crystal & space group & system & theory & result \\
\hline
ZrSiP$_{2}$ & P1 & tellurium on the phosphorus site (TeP) (next to 1 Si), 1 in 14 & HSE06 & near-Fermi-level density of states (DOS, window half-width ≈ 0.4 eV) 0.189 states/eV per atom \\
Ti$_{2}$Rh & I4/mmm & antimony on the titanium site (SbTi), 1 in 18 & rMS-RPBEl & near-Fermi-level density of states (DOS, window half-width ≈ 0.4 eV) 0.621 states/eV per atom \\
Ta$_{2}$Nb$_{3}$VN$_{6}$ & P$\bar{6}$m2 & - & r2SCAN & near-Fermi-level density of states (DOS, window half-width ≈ 0.4 eV) 0.247 states/eV per atom \\
MnCo2Ge & Fm-3m & Ti substituting for Ge, 1 in 8 & PBEsol & near-Fermi-level density of states (DOS, window half-width ≈ 0.4 eV) 0.409 states/eV per atom; spin polarization near the Fermi level 65.13 %; total spin magnetic moment of the cell 40 μ_B; highest spin magnetic moment among all atomic sites 3.101 μ_B \\